First-principles data

crystal  space group  theory  result
CdIn₂TiO₆  No. 146  r2SCAN  electrons per atom (filled shells, Cd 4d) 9.9; band centre from the valence band top (filled shells, Cd 4d) -6.40 eV; electrons per atom (filled shells, In 5s) 0.5; band centre from the valence band top (filled shells, In 5s) -4.83 eV; electrons per atom (filled shells, In 5p) 0.7; band centre from the valence band top (filled shells, In 5p) -3.26 eV
CeMnAsO  No. 129  r2SCAN  electrons per atom (filled shells, As 4s) 1.7; band centre from the valence band top (filled shells, As 4s) -11.64 eV; electrons per atom (filled shells, As 4p) 4.2; band centre from the valence band top (filled shells, As 4p) -3.45 eV; electrons per atom (filled shells, O 2p) 4.7; band centre from the valence band top (filled shells, O 2p) -4.74 eV
C₁₇H₁₆F₂O₂  No. 2  r2SCAN+rVV10  electrons per atom (filled shells, F 2p) 5.3; band centre from the valence band top (filled shells, F 2p) -6.06 eV
Y₃IrAl₃SnGe  No. 174  r2SCAN  electrons per atom (filled shells, Ge 4p) 3.1; band centre from the Fermi level (filled shells, Ge 4p) -3.02 eV
NiPdCu2  P4/mmm  r2SCAN  electrons per atom (filled shells, Ni 3d) 8.9; band centre from the Fermi level (filled shells, Ni 3d) -1.61 eV; electrons per atom (filled shells, Pd 4d) 9.5; band centre from the Fermi level (filled shells, Pd 4d) -2.73 eV; electrons per atom (filled shells, Cu 3d) 9.7; band centre from the Fermi level (filled shells, Cu 3d) -2.57 eV
K₃TmSi₂O₇  No. 193  r2SCAN  electrons per atom (filled shells, K 3p) 6.0; band centre from the valence band top (filled shells, K 3p) -11.96 eV; electrons per atom (filled shells, Tm 5d) 1.3; band centre from the valence band top (filled shells, Tm 5d) -2.78 eV; electrons per atom (filled shells, Si 3p) 0.9; band centre from the valence band top (filled shells, Si 3p) -3.74 eV
Nb2W5  R-3m  r2SCAN  electrons per atom (filled shells, Nb 4d) 4.3; band centre from the Fermi level (filled shells, Nb 4d) -2.45 eV; electrons per atom (filled shells, W 5d) 4.9; band centre from the Fermi level (filled shells, W 5d) -2.58 eV
Sb₃TeSe₆  No. 11  r2SCAN+rVV10  electrons per atom (filled shells, Sb 5s) 1.9; band centre from the Fermi level (filled shells, Sb 5s) -9.12 eV; electrons per atom (filled shells, Sb 5p) 2.5; electrons per atom (filled shells, Te 5s) 1.9; band centre from the Fermi level (filled shells, Te 5s) -12.48 eV; electrons per atom (filled shells, Te 5p) 3.5
Ti8Zn2C3N3  P-3m1  r2SCAN  electrons per atom (filled shells, Ti 3d) 2.7; band centre from the Fermi level (filled shells, Ti 3d) -2.91 eV; electrons per atom (filled shells, Zn 3d) 9.9; band centre from the Fermi level (filled shells, Zn 3d) -6.91 eV; electrons per atom (filled shells, C 2p) 3.4; band centre from the Fermi level (filled shells, C 2p) -3.37 eV
La₄Zn₂N  No. 12  r2SCAN  electrons per atom (filled shells, N 2p) 3.9; band centre from the Fermi level (filled shells, N 2p) -3.02 eV
BaPdPt2Ga4  R-3m  r2SCAN  electrons per atom (filled shells, Ba 5p) 5.9; band centre from the Fermi level (filled shells, Ba 5p) -13.78 eV; electrons per atom (filled shells, Pd 4d) 9.3; band centre from the Fermi level (filled shells, Pd 4d) -3.77 eV; electrons per atom (filled shells, Pt 5d) 9.0; band centre from the Fermi level (filled shells, Pt 5d) -3.74 eV
Ni9IrPt2  P4/mmm  r2SCAN  electrons per atom (filled shells, Ni 3d) 8.7; band centre from the Fermi level (filled shells, Ni 3d) -2.32 eV; electrons per atom (filled shells, Ir 5d) 8.1; band centre from the Fermi level (filled shells, Ir 5d) -3.47 eV; electrons per atom (filled shells, Pt 5d) 9.1; band centre from the Fermi level (filled shells, Pt 5d) -3.93 eV